Computed values

We ran r2SCAN meta-GGA on LiCaP [Pnma, no. 62] and found that its m*_DOS (electrons) is 1.0 m0, its effective density of states in the conduction band at 300 K is 2.7e+19 cm⁻³, its CB1–CB2 separation is 0.00 eV, its hole effective mass is 0.52 m0, its m_h* (DOS) is 0.59 m0 and its N_V (300 K) is 1.1e+19 cm⁻³.
We ran r2SCAN+rVV10 on PbIBr [P3m1] and found that its m*_DOS (electrons) is 0.47 m0, its effective density of states in the conduction band at 300 K is 8.2e+18 cm⁻³, its CB1–CB2 separation is 1.15 eV, its hole effective mass is 1.2 m0, its m_h* (DOS) is 2.0 m0 and its N_V (300 K) is 7.2e+19 cm⁻³.
When TlCuPdCl6 [C2, no. 5] is calculated with r2SCAN+rVV10, the m*_DOS (electrons) is 3.3 m0, the effective density of states in the conduction band at 300 K is 1.5e+20 cm⁻³, the spacing of the two lowest conduction bands in the spin channel of the CBM is 0.16 eV, the hole effective mass is 2.5 m0, the m_h* (DOS) is 2.9 m0 and the N_V (300 K) is 1.3e+20 cm⁻³.
When Cu2MgSnTe4 [Pmn21, no. 31] is calculated with r2SCAN+rVV10, the m*_DOS (electrons) is 0.68 m0, the effective density of states in the conduction band at 300 K is 1.4e+19 cm⁻³, the CB1–CB2 separation is 0.12 eV, the hole effective mass is 0.77 m0, the m_h* (DOS) is 0.97 m0 and the N_V (300 K) is 2.4e+19 cm⁻³.